Simulation summary

zinc-blende AlAs in #216 ((110) plane strained biaxially by +1.6%, remaining dimensions unchanged) was studied in r2SCAN, where its mean nearest-neighbor separation equals 2.478 Å, its min. Al–1NN distance equals 2.478 Å and its d$_{max}$ from Al to its first coordination shell equals 2.491 Å. Within PBEsol, monoclinic ordered Mg$_{0.375}$Zn$_{0.625}$O in #8 ((100) plane strained biaxially by -2.25%, remaining dimensions unchanged) is found to have a mean nearest-neighbor separation of 1.940 Å, a min. Zn–1NN distance of 1.938 Å and a d$_{max}$ from Zn to its first coordination shell of 1.960 Å. Within PBEsol, rhombohedral Cd$_2$PbGeO$_6$ in #146 (keeping the Cd$_2$SnGeO$_6$ lattice) is found to have a mean nearest-neighbor separation of 1.964 Å and a Pb-site bond length averaged over the 6 nearest neighbours of 2.139 Å. trigonal Co$_2$ZrSi$_6$ in #164 ((11-20) plane strained biaxially by +2%, remaining dimensions unchanged) was studied in PBE, where its mean nearest-neighbor separation equals 2.373 Å, its min. Zr–1NN distance equals 2.796 Å and its d$_{max}$ from Zr to its first coordination shell equals 3.099 Å. Within r2SCAN, a sheet of LaTe3 is found to have a mean nearest-neighbor separation of 2.962 Å, a thickness d from the bottommost to the topmost atom of 7.828 Å, a unit-cell edge length a of 4.120 Å, a lattice parameter b of 6.428 Å and a La-site bond length averaged over the 8 nearest neighbours of 3.311 Å. Within PBEsol, a 2D slab of In$_5$GaS$_6$ (keeping the In$_5$GaSe$_6$ lattice) is found to have a mean nearest-neighbor separation of 2.491 Å, a thickness d from the bottommost to the topmost atom of 4.890 Å and a S-site bond length averaged over the 3 nearest neighbours of 2.527 Å. Within r2SCAN, orthorhombic Ta$_3$WN$_4$ in #44 ((010) plane strained biaxially by +2%, remaining dimensions unchanged) is found to have a mean nearest-neighbor separation of 2.238 Å, a min. Ta–1NN distance of 2.232 Å and a d$_{max}$ from Ta to its first coordination shell of 2.257 Å. Within PBE+D3(BJ), hexagonal ordered In$_{0.5}$Ga$_{0.5}$Se$_{0.5}$Te$_{0.5}$ in #187 (+3.6% strain along [11-20], no Poisson relaxation) is found to have a mean nearest-neighbor separation of 2.655 Å, a min. Se–1NN distance of 2.562 Å and a d$_{max}$ from Se to its first coordination shell of 2.598 Å. tetragonal HgGe$_4$S$_5$ in #139 (keeping the PbGe$_4$S$_5$ lattice) was studied in PBEsol, where its mean nearest-neighbor separation equals 2.564 Å and its Hg-site bond length averaged over the 6 nearest neighbours equals 2.801 Å. Within PBEsol, orthorhombic TiVGe$_2$Si$_2$ in #22 (under +3.38% shear between [001] and [100]) is found to have a mean nearest-neighbor separation of 2.524 Å, a min. Si–1NN distance of 2.514 Å and a d$_{max}$ from Si to its first coordination shell of 2.764 Å. orthorhombic Zr$_3$Si$_3$N$_8$ in #44 (keeping the Ge$_3$Si$_3$N$_8$ lattice) was studied in PBE, where its mean nearest-neighbor separation equals 1.797 Å and its mean first-shell distance at the Zr site equals 2.029 Å. Within r2SCAN, trigonal ordered Mg$_{0.5}$Cd$_{1.5}$CuO$_3$ in #156 ((0001) plane strained biaxially by +1.6%, remaining dimensions unchanged) is found to have a mean nearest-neighbor separation of 2.066 Å, a min. Cu–1NN distance of 1.872 Å and a d$_{max}$ from Cu to its first coordination shell of 2.144 Å. hexagonal Ti$_3$Co$_3$Ge$_2$Si in #174 ((10-10) plane strained biaxially by +1.5%, remaining dimensions unchanged) was studied in PBEsol, where its mean nearest-neighbor separation equals 2.420 Å, its min. Si–1NN distance equals 2.303 Å and its d$_{max}$ from Si to its first coordination shell equals 2.594 Å. alpha-LiAlO2 in R-3m (+2% biaxial strain in the (0001) plane, other dimensions held) was studied in PBE, where its mean nearest-neighbor separation equals 2.002 Å, its min. Al–1NN distance equals 1.951 Å and its d$_{max}$ from Al to its first coordination shell equals 1.951 Å. stannite Cu$_2$HgSiTe$_4$ in #121 (+1.5% strain along [110], no Poisson relaxation) was studied in r2SCAN, where its mean nearest-neighbor separation equals 2.606 Å, its min. Cu–1NN distance equals 2.583 Å and its d$_{max}$ from Cu to its first coordination shell equals 2.589 Å. A 2D slab of GeSb$_2$Se$_4$ (-1% in-plane uniaxial strain perpendicular to the shortest lattice vector) was studied in rev-vdW-DF2, where its mean nearest-neighbor separation equals 2.774 Å, its thickness d from the bottommost to the topmost atom equals 10.56 Å, its min. Sb–1NN distance equals 2.786 Å, its d$_{max}$ from Sb to its first coordination shell equals 2.998 Å and its transverse in-plane strain ε$_{trans}$ equals 0.306 %. orthorhombic ordered Ba$_{0.5}$Ca$_{0.5}$TiO$_3$ in #44 (keeping the BaSrTi$_2$O$_6$ lattice) was studied in PBEsol, where its mean nearest-neighbor separation equals 2.025 Å and its Ca-site bond length averaged over the 12 nearest neighbours equals 2.815 Å. Within PBE+D3(BJ), trigonal ordered InTe$_{0.25}$Se$_{0.25}$S$_{0.5}$ in #156 is found to have a mean nearest-neighbor separation of 2.643 Å, a unit-cell edge length a of 4.022 Å and an In-site bond length averaged over the 4 nearest neighbours of 2.679 Å. Within PBEsol, tetragonal ordered CdS$_{0.5}$Se$_{0.5}$ in #115 (keeping the Hg$_2$SSe lattice) is found to have a mean nearest-neighbor separation of 2.585 Å and a Cd-site bond length averaged over the 4 nearest neighbours of 2.606 Å. orthorhombic Mg$_3$FeSi$_2$O$_8$ in #26 ((001) plane strained biaxially by +2%, remaining dimensions unchanged) was studied in r2SCAN, where its mean nearest-neighbor separation equals 1.768 Å, its min. Mg–1NN distance equals 2.061 Å and its d$_{max}$ from Mg to its first coordination shell equals 2.249 Å. Within PBE, Eu2CrMnSb4 in Imm2 (on the lattice of Eu2CrMnBi4) is found to have a mean nearest-neighbor separation of 3.046 Å and a mean first-shell distance at the Sb site of 3.141 Å. trigonal MnVAsBi in #156 (keeping the MnVAsSb lattice) was studied in PBEsol, where its mean nearest-neighbor separation equals 2.503 Å and its Bi-site bond length averaged over the 6 nearest neighbours equals 2.698 Å. monoclinic CoNiGeSi in #4 ((001) plane strained biaxially by +1.6%, remaining dimensions unchanged) was studied in PBE, where its mean nearest-neighbor separation equals 2.382 Å, its min. Ni–1NN distance equals 2.368 Å and its d$_{max}$ from Ni to its first coordination shell equals 2.904 Å. orthorhombic NbV in #65 (under +0.75% shear between [100] and [001]) was studied in PBE, where its mean nearest-neighbor separation equals 2.661 Å, its min. V–1NN distance equals 2.661 Å and its d$_{max}$ from V to its first coordination shell equals 3.210 Å.